crystal  system  theory  remark  Ga 1s BE shift (initial state only) vs. mean Ga BE of the defect-free film [eV]  Ga 1s binding energy shift in the initial-state approximation, relative to the same atom without the defect [eV]
amorphous InGaZnO$_{4}$  Ga atom (bonded to 4 O; 2.96 Å from the defect) at an O vacancy (charge 0; the missing O was bonded to 1 In, 1 Ga and 1 Zn; nearest metals Zn at 1.6 Å, Ga at 1.9 Å, In at 1.9 Å, Ga at 2.6 Å and Ga at 3.0 Å)  r2SCAN  not checked against measurements; a learned potential made the glass; with the core hole its sign may differ  -0.12  -0.06